Calculated properties

CCSD(T)//ωB97X-D3(BJ) gives the gas-phase dissociative ionization e⁻ + Mg(SMe)2 → Mg(SMe)⁺ + SMe + 2 e⁻ (remark: not checked against measurements) a thermochemical threshold energy at 0 K of 10.28 eV.
r2SCAN+rVV10 predicts that a surface Cu atom (bonded to 9 Cu, and to S of the adsorbate; 0.1 Å above the adsorbate-free surface's top heavy atom) beside intact adsorbed thiophene on clean Cu(111) (adsorbate coverage of 1.14 per nm²) has a shortest bond length Cu-Cu of 2.51 Å, a longest bond length Cu-Cu of 2.58 Å and a bond length Cu-S (to the adsorbate) of 2.42 Å.
scalar-relativistic ωB97M-V gives an isolated pair of neutral Ag and La atoms (lowest electronic state found, relative to the separate atoms) (remark: not checked against measurements) an interaction energy (0.35 Å apart) of 9567.6 eV, an interaction energy (0.4 Å apart) of 6668.4 eV, an interaction energy (0.45 Å apart) of 4797.9 eV, an interaction energy (0.5 Å apart) of 3529.9 eV, an interaction energy (0.6 Å apart) of 1961.7 eV and an interaction energy (0.7 Å apart) of 1142.5 eV.
CCSD(T)//ωB97X-D3(BJ) predicts that the process Si$_2$H$_3$(g) + e⁻ → SiH$_2$Si(g) + H⁺(g) + 2e⁻ (parent molecule: disilenyl radical) (remark: not checked against measurements) has a thermochemical threshold energy at 0 K of 16.26 eV.
r2SCAN predicts that the Cu(111)/Rh(111) interface between fcc Cu and fcc Rh (stack given from the bottom upwards, 13:12 matched surface cells, coherency strain up to 1.1%, azimuthal misorientation 16° between successive crystals' close-packed rows) (remark: this method missed its lab check; an idealized interface; it has moments that may be an artifact) has a work of adhesion (between the lower Cu and the upper Rh) of 3.27 J/m².
r2SCAN gives interstitial H in amorphous In2O3 (charge -1, with H bonded to In at 2.05 Å, In at 2.08 Å, In at 2.44 Å, and 2.56 Å from the nearest O) (remark: a learned potential made the glass; this method's wavenumbers just missed their lab check) a highest harmonic wavenumber of H of 1090 cm-1 and a Bader charge of H of -0.53 e.
r2SCAN-D4/SMD//B3LYP-D4 with no outer waters predicts that the aqueous conversion of [Ta(NO2)(OH)4(H2O)] (distorted octahedral, singlet, ligand bound by 1 O) to [Ta(NO2)(OH)4(H2O)] (pentagonal bipyramidal, singlet, ligand bound by 2 O) (ligand, in any protonation state: nitrite) (remark: not checked against measurements) has a standard Gibbs energy change at 25 °C of 2.9 kJ/mol.
LAK + Boltzmann transport with a constant mean free path gives Ba1 Sn5 (space group P6/mmm) (relaxed using the r2SCAN functional) (remark: the same calculation in r2SCAN missed its lab check; so anisotropic that a polycrystal's value can lie far from the mean) an apparent carrier density from the size of the mean Hall coefficient at 295 K of 9.24 ×10²² cm⁻³ and a Hall mobility at 295 K per nm of mean free path of 0.522 cm²/(V s).